First-principles data

AlIn4N4Sb [No. 160], (0001)-plane biaxial strain: +2% | DFT-LDA | electronic density of states near the Fermi level (within about 0.2 eV) 0.160 states/eV per atom
Al4PtRu3 [No. 166], (0001)-plane biaxial strain: +0.75% | GGA-PBEsol (remark: doubtful: the average over energy may be far from the value at the Fermi level itself, and can even change the other way) | electronic density of states near the Fermi level (within about 0.2 eV) 0.406 states/eV per atom
Pd3Cu3V2 [No. 69] | r²SCAN | electronic density of states near the Fermi level (within about 0.2 eV) 0.669 states/eV per atom | spin polarization near the Fermi level 84.43 % | VRH shear modulus G 49.21 GPa | aggregate Young's modulus Y (VRH) 133.6 GPa | maximum atom-resolved spin moment 2.190 μ_B | ν (Hill average) 0.357
Li2RhGa [F-43m], -2.4% biaxial strain in the (001) plane | HSE12s | electronic density of states near the Fermi level (within about 0.2 eV) 0.270 states/eV per atom | avg. Fermi velocity vF 9.267 10⁵ m/s | average in-plane stress (tensile positive) -1.214 GPa